Calculated properties

Calculations on MgSnO₂ (P3m1) (constrained to the MgZnO₂ lattice) with DFT-PBEsol yield a mean distance to the nearest neighbour of 1.954 Å and a mean distance from the Sn site to its 4 nearest neighbours of 2.174 Å. With DFT-PBE, we obtain for zinc-blende GaBi a volume of 33.5 Å³ per atom. With DFT (LDA), we obtain for ScInGa₂O₆ (R3) a theoretical band gap of 2.77 eV. Calculations on Cs₂ReCl₆ (Fm3̄m) with DFT-PBE yield a bulk modulus of 9 GPa. With rev-vdW-DF2, we obtain for TaMoS2Te2 (P3m1) a density of 7.394 g/cm³, a mean distance to the nearest neighbour of 2.558 Å, a lattice constant a of 3.424 Å, a lattice constant c of 13.19 Å and a mean distance from the Ta site to its 6 nearest neighbours of 2.627 Å. Calculations on NiCdO₄ (Amm2) with DFT (LDA) yield a volume of 10.1 Å³ per atom. Calculations on SnSi₄Ge₅ (I4̄) with DFT-PBEsol yield a volume of 22.6 Å³ per atom. With DFT-PBE, we obtain for Li₂TaNbO₆ (P4/m) (remark: doubtful) a hole mass (harmonic mean over directions) of 1.793 m_e.